Computed values

crystal, symmetry, system, functional, remark, result
β-silicon nitride, -, "V_{N} defect, on N bonded to 3 Si at 1.73 Å on average, magnetization 1 μB per cell at charge +2 and 0 μB per cell at charge +1", DD-r2SCAN, one charge is never the lowest (negative U); such values missed their lab check, "vertical PL energy, conduction band electron captured by the defect at q = +2 4.53 eV; vertical optical transition energy for hole ionization at q = +2 2.42 eV"
ordered Hf₀.₅Zr₀.₅O₂, Pc, "Cu_{Hf} defect, spin state with total moment 3 μB for defect charge 0 and 2 μB for defect charge -1", HISS, the same atoms are lower as another defect; the spin is unsure; a lower electronic state was found; such values missed their lab check, "vertical PL energy, conduction band electron captured by the defect at q = 0 3.65 eV; optical ionization energy (vertical) for electron detrapping from charge -1 6.23 eV"
monoclinic HfO2, P21/c, "interstitial F next to interstitial H, net spin 0 μB at charge 0 and 1 μB at charge -1", hybrid DFT (HSE06), one charge is never the lowest (negative U); the host also self-traps holes; such energies were too low in their lab check, "vertical optical emission energy, defect to valence band, charge -1 before capture 4.62 eV"
wurtzite gallium nitride, P6₃mc, "nearest-neighbor Li_{Ga}–V_{N} pair, net spin moment: 1 μB for charge 0, 0 μB for charge -1, metastable defect configuration for charge -1", HISS, one charge is never the lowest (negative U); such values missed their lab check, "vertical PL energy, conduction band electron captured by the defect at q = 0 1.24 eV; optical ionization energy (vertical) for electron detrapping from charge -1 3.40 eV; vertical optical emission energy, defect to valence band, charge -1 before capture 0.66 eV; vertical optical transition energy for hole ionization at q = 0 2.82 eV"
monoclinic gallium oxide, -, "nearest-neighbor V_{O}–Hᵢ pair, O sublattice position coordinated by 3 Ga atoms, mean separation 1.91 Å, total spin magnetization 1 μB (charge state +2), 0 μB (charge state +1), metastable state of the +1 defect", hybrid DFT (HSE06), one charge is never the lowest (negative U); the pair isn't bound at some charges; the host also self-traps holes; such energies were too low in their lab check, "vertical optical emission energy, defect to valence band, charge +1 before capture 0.86 eV; vertical optical transition energy for hole ionization at q = +2 3.40 eV"
zinc-blende Si₀.₅Ge₀.₅, F4̄3m, "Ni_{Si} defect, chemically ordered alloy, total spin moment of 2 μ_B in the 0 charge state and 1 μ_B in the -1 charge state", DD-r2SCAN, the same atoms are lower as another defect; the spin is unsure; such values missed their lab check, "vertical PL energy, conduction band electron captured by the defect at q = 0 0.59 eV; optical ionization energy (vertical) for electron detrapping from charge -1 0.80 eV; vertical optical emission energy, defect to valence band, charge -1 before capture 0.30 eV; vertical optical transition energy for hole ionization at q = 0 0.51 eV"
quartz (silica), P3₂21, "Os_{Si} defect, net spin moment: 0 μB for charge 0, 1 μB for charge -1, metastable defect configuration for charge -1", DD-r2SCAN, the spin is unsure; a lower electronic state was found; such values missed their lab check, "vertical PL energy, conduction band electron captured by the defect at q = 0 2.01 eV; optical ionization energy (vertical) for electron detrapping from charge -1 6.15 eV; vertical optical emission energy, defect to valence band, charge -1 before capture 4.43 eV; vertical optical transition energy for hole ionization at q = 0 8.57 eV"
4H-silicon carbide, -, "nearest-neighbor B_{Si}–V_{Si} pair, hexagonal–hexagonal Si site pair, spin magnetic moment 2 μB at charge -1 and 3 μB at charge -2, in a higher-lying local minimum at charge -1", DD-r2SCAN, may be a broken-symmetry spin state; the spin is unsure; the pair isn't bound at some charges; such values missed their lab check, "vertical PL energy, conduction band electron captured by the defect at q = -1 1.33 eV; optical ionization energy (vertical) for electron detrapping from charge -2 1.81 eV; vertical optical emission energy, defect to valence band, charge -2 before capture 1.69 eV; vertical optical transition energy for hole ionization at q = -1 2.18 eV"
MgO, Fm-3m, "P on O's site, net spin 2 μB at charge +1 and 1 μB at charge 0", HISS, such values missed their lab check, "vertical PL energy, conduction band electron captured by the defect at q = +1 3.94 eV; optical ionization energy (vertical) for electron detrapping from charge 0 6.23 eV; vertical optical emission energy, defect to valence band, charge 0 before capture 1.58 eV; vertical optical transition energy for hole ionization at q = +1 3.87 eV"
monoclinic ZrO2, P21/c, "vacancy of O, on the O site with 4 Zr neighbours at a mean 2.21 Å, net spin 1 μB at charge +1 and 0 μB at charge 0, in a metastable form at charge +1", DD-r2SCAN, such values missed their lab check, "vertical PL energy, conduction band electron captured by the defect at q = +1 1.01 eV; optical ionization energy (vertical) for electron detrapping from charge 0 2.82 eV"
InGaZnO4, P2/m, "Rh on Ga's site, with its cations ordered, net spin 0 μB at charge +2 and 1 μB at charge +1", DD-r2SCAN, a lower electronic state was found; such values missed their lab check, "vertical PL energy, conduction band electron captured by the defect at q = +2 1.81 eV; vertical optical transition energy for hole ionization at q = +2 2.27 eV"
sapphire (alumina), -, "Se_{O} defect, spin state with total moment 1 μB for defect charge +1 and 0 μB for defect charge 0", hybrid DFT (HSE06), one charge is never the lowest (negative U); such energies were too low in their lab check, "vertical PL energy, conduction band electron captured by the defect at q = +1 4.55 eV; optical ionization energy (vertical) for electron detrapping from charge 0 6.90 eV; vertical optical emission energy, defect to valence band, charge 0 before capture 1.21 eV; vertical optical transition energy for hole ionization at q = +1 3.57 eV"
diamond (carbon), -, "Hg_{C} defect, spin state with total moment 2 μB for defect charge 0 and 1 μB for defect charge -1", hybrid DFT (HSE06), the spin is unsure; such energies were too low in their lab check, "vertical PL energy, conduction band electron captured by the defect at q = 0 2.42 eV; optical ionization energy (vertical) for electron detrapping from charge -1 2.70 eV; vertical optical emission energy, defect to valence band, charge -1 before capture 2.60 eV; vertical optical transition energy for hole ionization at q = 0 2.87 eV"
hexagonal lanthanum oxide, P3̄m1, "Mn_{La} defect, spin state with total moment 4 μB for defect charge 0 and 5 μB for defect charge -1", HISS, a lower electronic state was found; the host also self-traps holes; such values missed their lab check, "vertical optical emission energy, defect to valence band, charge -1 before capture 0.53 eV; vertical optical transition energy for hole ionization at q = 0 5.30 eV"
bixbyite In2O3, Ia-3, "vacancy of O, net spin 0 μB at charge +2 and 1 μB at charge +1", DD-r2SCAN, the host also self-traps holes; such values missed their lab check, "vertical optical emission energy, defect to valence band, charge +1 before capture 2.33 eV"
zinc-blende InP, F-43m, "Ga on P's site, net spin 2 μB at charge +2 and 3 μB at charge +1", HISS, one charge is never the lowest (negative U); the same atoms are lower as another defect; the spin is unsure; such values missed their lab check, "vertical PL energy, conduction band electron captured by the defect at q = +2 0.77 eV; vertical optical transition energy for hole ionization at q = +2 0.96 eV"
diamond cubic silicon, Fd3̄m, "nearest-neighbor Sb_{Si}–V_{Si} pair, spin state with total moment 0 μB for defect charge +1 and 1 μB for defect charge 0", DD-r2SCAN, the spin is unsure; such values missed their lab check, "vertical PL energy, conduction band electron captured by the defect at q = +1 0.88 eV; optical ionization energy (vertical) for electron detrapping from charge 0 1.09 eV; vertical optical emission energy, defect to valence band, charge 0 before capture 0.06 eV; vertical optical transition energy for hole ionization at q = +1 0.27 eV"
cubic gallium arsenide, -, "V_{Ga} defect, spin state with total moment 1 μB for defect charge -2 and 0 μB for defect charge -3", hybrid DFT (HSE06), such energies were too low in their lab check, "vertical PL energy, conduction band electron captured by the defect at q = -2 0.38 eV; vertical optical transition energy for hole ionization at q = -2 0.97 eV"